Simulation summary

We ran PBEsol on a (100) film of Ni3Ge (about 9 Å thick, with Ru for the outermost Ni) and found that its calculated bandgap is 0.0 eV.